Computed values

| formula | symmetry | method | atomic volume [Å³/atom] |
|---|---|---|---|
| V3GaCN | P-3m1 | r2SCAN | 11 |